[DFT (r2SCAN)] orthorhombic TcFe3Al2 (space group Cmmm): shear modulus G = 72 GPa, E = 187 GPa
[r2SCAN+U] orthorhombic Li2MnSiO4 (space group Pmn21): shear modulus G = 47 GPa, E = 120 GPa
[r2SCAN+rVV10] Ti2GeC MAX phase (space group P63/mmc): shear modulus G = 118 GPa, E = 287 GPa
[r2SCAN+U] triclinic La4NiMnTi2O12 (space group P-1): shear modulus G = 76 GPa, E = 198 GPa
[DFT (r2SCAN)] CdGa2SnAs4 (space group I-42m): shear modulus G = 34 GPa, E = 87 GPa
[DFT (r2SCAN)] defect chalcopyrite ZnIn2Te4: shear modulus G = 17 GPa, E = 42 GPa
[r2SCAN+rVV10] ullmannite (NiSbS): shear modulus G = 60 GPa, E = 151 GPa
[DFT (r2SCAN)] hexagonal Sc2InSe (space group P63/mmc): shear modulus G = 43 GPa, E = 107 GPa
[DFT (r2SCAN)] cubic ZrNi2 (space group Fd-3m): shear modulus G = 82 GPa, E = 214 GPa
[r2SCAN+rVV10] triclinic Na6Hf2O7 (space group P-1): shear modulus G = 56 GPa, E = 139 GPa
[r2SCAN+U+rVV10] WO3 (space group P4/nmm): shear modulus G = 101 GPa, E = 256 GPa
[DFT (r2SCAN)] tetragonal RuNb7Si8O32 (space group I-42m): shear modulus G = 89 GPa, E = 235 GPa
[r2SCAN+rVV10] Dy12Ge5S28 (space group P1): shear modulus G = 35 GPa, E = 90 GPa
[r2SCAN+rVV10] tetragonal MgZn4Se5 (space group I-4): shear modulus G = 26 GPa, E = 69 GPa
[r2SCAN+rVV10] orthorhombic K2AuSb (space group Cmcm): shear modulus G = 9 GPa, E = 24 GPa
[r2SCAN+rVV10] beta-CsPbIBr2: shear modulus G = 9 GPa, E = 23 GPa
[DFT (r2SCAN)] rhombohedral Bi4Rh3IrS4 (space group R3): shear modulus G = 71 GPa, E = 178 GPa
[r2SCAN+rVV10] SbTeSe4 (space group P-1): shear modulus G = 5 GPa, E = 13 GPa
[DFT (r2SCAN)] olivine-type Mg2GeS4: shear modulus G = 32 GPa, E = 81 GPa
[r2SCAN+rVV10] PbFCl-type BaBrF: shear modulus G = 21 GPa, E = 54 GPa
[DFT (r2SCAN)] half-Heusler TiNiSb: shear modulus G = 66 GPa, E = 169 GPa
[DFT (r2SCAN)] Ba2YMn3O8 (space group P4/mmm): shear modulus G = 85 GPa, E = 215 GPa
[DFT (r2SCAN)] hexagonal BaPt3Au2 (space group P6/mmm): shear modulus G = 54 GPa, E = 144 GPa
[DFT (r2SCAN)] monoclinic Ca2LaRuO6 (space group Pc): shear modulus G = 63 GPa, E = 164 GPa
[r2SCAN+rVV10] tetragonal Y5Al2Sn (space group I4/mcm): shear modulus G = 31 GPa, E = 79 GPa
[DFT (PBEsol)] orthorhombic NiSi (space group Pnma): shear modulus G = 87 GPa, E = 226 GPa [experimental value: NiSi (Pnma): Young's modulus = 132 GPa (average in polycrystalline thin film)]
[DFT (r2SCAN)] monoclinic Ge2SiO6 (space group C2/c): shear modulus G = 20 GPa, E = 49 GPa
[DFT (r2SCAN)] hexagonal Ta2Cr3Si (space group P63/mmc): shear modulus G = 146 GPa, E = 369 GPa
[DFT (r2SCAN)] CuNi2Te4 (space group Fd-3m): shear modulus G = 27 GPa, E = 72 GPa
[DFT (r2SCAN)] tetragonal Li2Ni2N (space group P4/mmm): shear modulus G = 58 GPa, E = 148 GPa
[DFT (r2SCAN)] orthorhombic Li4Sc2O5 (space group Cmmm): shear modulus G = 89 GPa, E = 218 GPa
[r2SCAN+rVV10] monoclinic Sc6N5 (space group C2/m): shear modulus G = 139 GPa, E = 331 GPa